Calculated properties

r²SCAN gives BaRh4B [P6/mmm] an EFG V_zz (B) of -0.40 ×10²¹ V/m², a η of the EFG at B of 0.00, a magnitude of C_Q(B) of 0.394 MHz and a maximum boron nuclear quadrupole resonance (NQR) frequency of 0.197 MHz. r²SCAN gives CaAg [Pnma] an EFG V_zz (Ca) of -1.18 ×10²¹ V/m², a η of the EFG at Ca of 0.91, a magnitude of C_Q(Ca) of 1.17 MHz, a maximum calcium nuclear quadrupole resonance (NQR) frequency of 0.228 MHz, an EFG V_zz (Ag) of 4.77 ×10²¹ V/m² and a η of the EFG at Ag of 0.82. r²SCAN gives Rb3Ba2PaO6 [C2/m] an EFG V_zz (Ba) of 18.5 ×10²¹ V/m², a η of the EFG at Ba of 0.02, a magnitude of C_Q(Ba) of 106 MHz, a maximum barium nuclear quadrupole resonance (NQR) frequency of 52.9 MHz, an EFG V_zz (Pa) of 21.2 ×10²¹ V/m² and a η of the EFG at Pa of 0.01. r²SCAN predicts that VFe3Co2 [C2/m] has an EFG V_zz (V) of 1.20 ×10²¹ V/m², a η of the EFG at V of 0.57, a magnitude of C_Q(V) of 1.51 MHz and a maximum vanadium nuclear quadrupole resonance (NQR) frequency of 0.313 MHz. r²SCAN gives BaNiIO6 [P312] an EFG V_zz (O) of 13.6 ×10²¹ V/m², a η of the EFG at O of 0.45, a magnitude of C_Q(O) of 8.44 MHz and a maximum oxygen nuclear quadrupole resonance (NQR) frequency of 2.44 MHz. r²SCAN predicts that PuZnPN [R-3m] has an EFG V_zz (Zn) of 2.72 ×10²¹ V/m², a η of the EFG at Zn of 0.00, a magnitude of C_Q(Zn) of 8.03 MHz, a maximum zinc nuclear quadrupole resonance (NQR) frequency of 2.41 MHz, an EFG V_zz (P) of 0.68 ×10²¹ V/m² and a η of the EFG at P of 0.00. r²SCAN predicts that Ni3PdN [Cmmm] has an EFG V_zz (N) of -1.83 ×10²¹ V/m², a η of the EFG at N of 0.05, a magnitude of C_Q(N) of 0.906 MHz and a maximum nitrogen nuclear quadrupole resonance (NQR) frequency of 0.692 MHz. r²SCAN predicts that BaFe2GeN2 [P21/m] has an EFG V_zz (Ba) of 6.50 ×10²¹ V/m², a η of the EFG at Ba of 0.78, a magnitude of C_Q(Ba) of 37.1 MHz, a maximum barium nuclear quadrupole resonance (NQR) frequency of 20.3 MHz, an EFG V_zz (Fe) of -3.95 ×10²¹ V/m² and a η of the EFG at Fe of 0.29.